With r2SCAN meta-GGA, we obtain for As on N's site in beta-Si3N4 (P63/m) (on the N site with 3 Si neighbours at a mean 1.74 Å, net spin 1 μB at charge -3 and 0 μB at charge -4) (remark: it has rearranged away from the named sites; one charge is never the lowest (negative U); an unsure charge correction; this method missed its lab check) a charge-state transition level (3−/4−) referenced to the VBM of 4.36 eV and a charge-state transition level (3−/4−) under the CBM of 0.63 eV.
Calculations on a B substitutional on C (BC) in 3C-carborundum with DD-RSH-CAM (remark: a lower state may be missing; this method missed its lab check) yield a charge-state transition level (+/0) referenced to the VBM of 0.36 eV, a charge-state transition level (+/0) under the CBM of 2.08 eV, a charge-state transition level (0/−) referenced to the VBM of 0.85 eV and a charge-state transition level (0/−) under the CBM of 1.60 eV. In the lab, SiC (3C, F-43m) shows a defect level above the valence band of 735 meV (for B, acceptor, cubic site, photoluminescence) and a defect level above the valence band of 0.3 eV (for B, acceptor, shallow level).
Calculations on N_O in amorphous In-Ga-Zn-O (In:Ga:Zn = 1:4:1) (at an O site with original bond lengths of 1.82, 2.03 and 2.18 Å (Ga–O) and 2.34 Å (In–O)) with r2SCAN meta-GGA (remark: a learned potential made the glass; not checked against measurements, and a related check on crystals missed; one site in one model) yield a charge-state transition level (+/−) referenced to the VBM of 0.76 eV.
Calculations on the (O2)_Se substitutional defect in an isolated InSe monolayer with r²SCAN+rVV10 + SOC (remark: such values missed their lab check) yield a charge-state transition level (0/2−) referenced to the VBM of 2.25 eV, a charge-state transition level (0/2−) under the CBM of -0.20 eV and a position of the 0/-2 defect transition level relative to E_vac of -3.99 eV.
With HSE06 hybrid DFT, we obtain for a Mn substitutional on Hf (MnHf) in monoclinic hafnium(IV) oxide (No. 14) (global-minimum configuration found for each charge state) (remark: not checked against measurements) a charge-state transition level (−/2−) referenced to the VBM of 2.84 eV, a pressure coefficient of the (-1/-2) transition level relative to the valence band maximum of 29 meV/GPa and a shift per unit pressure of the (-1/-2) trap depth measured from the conduction band edge, EC − ET of -28 meV/GPa.
With r²SCAN+rVV10 with HSE06 band edges, we obtain for Ga on W's site in 2H-WSe2 (P63/mmc) (remark: this method missed its lab check) a charge-state transition level (0/−) referenced to the VBM of 0.58 eV, a charge-state transition level (0/−) under the CBM of 0.92 eV, a charge-state transition level (−/2−) referenced to the VBM of 1.07 eV and a charge-state transition level (−/2−) under the CBM of 0.43 eV.
With r²SCAN+rVV10 with HSE06 band edges, we obtain for a Mn substitutional on W (MnW) in tungstenite (tungsten(IV) sulfide) (No. 194) (remark: less sure for a partly filled d or f shell; this method missed its lab check) a charge-state transition level (+/0) referenced to the VBM of 0.26 eV, a charge-state transition level (+/0) under the CBM of 1.32 eV, a charge-state transition level (0/−) referenced to the VBM of 0.90 eV and a charge-state transition level (0/−) under the CBM of 0.68 eV.
Calculations on a complex of O in an interstitial position and C in an interstitial position (O_i–C_i) in elemental silicon-I (global-minimum configuration found for each charge state) with r2SCAN meta-GGA yield a charge-state transition level (+/0) referenced to the VBM of 0.16 eV, a pressure coefficient of the (+1/0) transition level relative to the valence band maximum of -8 meV/GPa and a shift per unit pressure of the (+1/0) trap depth measured from the conduction band edge, EC − ET of -9 meV/GPa.
Calculations on a Fe substitutional on Sc (FeSc) in ordered Sc0.125Al0.875N (No. 8) (ordered alloy) with HSE06 hybrid DFT (remark: less sure for a partly filled d or f shell; the host's gap may be too narrow; this method missed its lab check) yield a charge-state transition level (+/0) referenced to the VBM of 0.68 eV, a charge-state transition level (+/0) under the CBM of 4.70 eV, a charge-state transition level (0/−) referenced to the VBM of 3.57 eV and a charge-state transition level (0/−) under the CBM of 1.80 eV.
Calculations on Ti in an interstitial position (Ti_i) in FeSi-type ruthenium monosilicide (No. 198) with DD-RSH-CAM + a hydrogenic model with r²SCAN's band mass (remark: an unsure finite-size correction; a lower state may be missing; the guest may have taken a host atom's site; spin-orbit coupling matters here, and is left out; less sure for a partly filled d or f shell; a level near a band edge may be too shallow; this method missed its lab check) yield a charge-state transition level (2+/+) referenced to the VBM of 0.42 eV and a charge-state transition level (2+/+) under the CBM of 0.04 eV.
Calculations on Cr interstitial within a freestanding 2H-MoTe2 monolayer with HSE06 hybrid DFT (remark: such values missed their lab check) yield a charge-state transition level (2+/+) referenced to the VBM of -0.48 eV, a charge-state transition level (2+/+) under the CBM of 2.05 eV, a position of the +2/+1 defect transition level relative to E_vac of -5.69 eV, a charge-state transition level (+/0) referenced to the VBM of 0.42 eV, a charge-state transition level (+/0) under the CBM of 1.15 eV and a position of the +1/0 defect transition level relative to E_vac of -4.80 eV.
With HSE06 hybrid DFT, we obtain for Mo interstitial within a freestanding 2H-MoS2 monolayer (remark: the same atoms are lower as another defect; such values missed their lab check) a charge-state transition level (+/0) referenced to the VBM of 0.42 eV, a charge-state transition level (+/0) under the CBM of 1.80 eV, a position of the +1/0 defect transition level relative to E_vac of -5.95 eV, a charge-state transition level (0/−) referenced to the VBM of 2.24 eV, a charge-state transition level (0/−) under the CBM of -0.02 eV and a position of the 0/-1 defect transition level relative to E_vac of -4.14 eV.
Calculations on a Na substitutional on Pb (NaPb) in macedonite (lead(II) titanate) with HSE06 + a hydrogenic model with r²SCAN's band mass (remark: the host's gap is unsure; not checked against measurements) yield a charge-state transition level (0/−) referenced to the VBM of 0.00 eV and a charge-state transition level (0/−) under the CBM of 3.15 eV.
With HISS, we obtain for a Te substitutional on O (TeO) in monoclinic zirconium(IV) oxide (No. 14) (O sublattice position coordinated by 4 Zr atoms, mean separation 2.21 Å, total spin magnetization 1 μB (charge state +3), 0 μB (charge state +2), metastable state of the +2 defect) (remark: it has rearranged away from the named sites; one charge is never the lowest (negative U); this method missed its lab check) a charge-state transition level (3+/2+) referenced to the VBM of 2.97 eV and a charge-state transition level (3+/2+) under the CBM of 3.16 eV.
Calculations on Sb on Ga's site in free-standing monolayer GaTe with HSE06 hybrid DFT (remark: such values missed their lab check) yield a charge-state transition level (+/0) referenced to the VBM of 0.56 eV, a charge-state transition level (+/0) under the CBM of 1.62 eV, a position of the +1/0 defect transition level relative to E_vac of -5.17 eV, a charge-state transition level (0/−) referenced to the VBM of 1.99 eV, a charge-state transition level (0/−) under the CBM of 0.18 eV and a position of the 0/-1 defect transition level relative to E_vac of -3.74 eV.
Calculations on C_O point defect in suspended monolayer BiOCl with dielectric-dependent range-separated hybrid r²SCAN (remark: one charge is never the lowest in HSE06 (negative U); such values missed their lab check) yield a charge-state transition level (2+/+) referenced to the VBM of 3.19 eV, a charge-state transition level (2+/+) under the CBM of 1.74 eV, a position of the +2/+1 defect transition level relative to E_vac of -5.62 eV, a charge-state transition level (+/0) referenced to the VBM of 2.82 eV, a charge-state transition level (+/0) under the CBM of 2.11 eV and a position of the +1/0 defect transition level relative to E_vac of -5.98 eV.
With G0W0@r²SCAN + r²SCAN+rVV10 relaxation energies, we obtain for an In substitutional on B (InB) in hexagonal boron nitride (remark: the host's gap may be too narrow; not converged with the cell's size; not checked against measurements) a charge-state transition level (+/0) referenced to the VBM of 0.89 eV.
Calculations on a complex of H in an interstitial position and a W substitutional on In (H_i–W_In) in indium gallium zinc oxide (No. 10) (cation-ordered structure, In site coordinated by 6 O, average distance 2.19 Å, total magnetic moment 1 μB for q = +3 and 2 μB for q = +2) with DD-r²SCAN (remark: the pair isn't bound at some charges) yield a charge-state transition level (3+/2+) referenced to the VBM of 2.83 eV and a charge-state transition level (3+/2+) under the CBM of 1.25 eV.
With DD-r²SCAN, we obtain for a Cu substitutional on Si (CuSi) in zinc-blende Si0.5Ge0.5 (ordered alloy, lowest-energy configuration for each charge state) (remark: the spin is unsure; not checked against measurements) a charge-state transition level (−/2−) referenced to the VBM of 0.69 eV, a pressure coefficient of the (-1/-2) transition level relative to the valence band maximum of 9 meV/GPa and a shift per unit pressure of the (-1/-2) trap depth measured from the conduction band edge, EC − ET of -25 meV/GPa.
Calculations on a Pt substitutional on Ga (PtGa) in wurtzite gallium mononitride (No. 186) (spin magnetic moments of 3 and 2 μB in charge states 0 and -1, respectively) with HSE06 hybrid DFT yield a charge-state transition level (0/−) referenced to the VBM of 2.38 eV and a charge-state transition level (0/−) under the CBM of 0.83 eV.
With G0W0@r²SCAN + r²SCAN relaxation energies, we obtain for As on Sc's site in cubic Sc2O3 (Ia-3) (on the 8a site with 6 O neighbours at a mean 2.12 Å) (remark: the host's gap may be too narrow; not converged with the cell's size; not checked against measurements) a charge-state transition level (2+/0) referenced to the VBM of 3.27 eV.
With r²SCAN with HSE06 band edges, we obtain for a Pt substitutional on Ti (PtTi) in anatase titanium(IV) oxide (No. 141) (remark: spin-orbit coupling matters here, and is left out; less sure for a partly filled d or f shell; a charge may not be stable; the host's gap is unsure) a charge-state transition level (2+/+) referenced to the VBM of 1.11 eV, a charge-state transition level (2+/+) under the CBM of 2.52 eV, a charge-state transition level (+/0) referenced to the VBM of 1.30 eV and a charge-state transition level (+/0) under the CBM of 2.33 eV.
Calculations on Cl in an interstitial position (Cl_i) in ferroelectric lithium metatantalate with G0W0@r²SCAN + r²SCAN relaxation energies (remark: a lower state may be missing; the host's gap is unsure; the guest may have taken a host atom's site; not converged with the cell's size; not checked against measurements) yield a charge-state transition level (+/−) referenced to the VBM of 2.81 eV.
Calculations on a Na substitutional on Ga (NaGa) in ordered Ga0.125Al0.875N (No. 8) (ordered alloy) with r²SCAN with HSE06 band edges + a polaron self-interaction correction (remark: the host's gap may be too narrow) yield a charge-state transition level (−/2−) referenced to the VBM of 2.23 eV and a charge-state transition level (−/2−) under the CBM of 3.00 eV.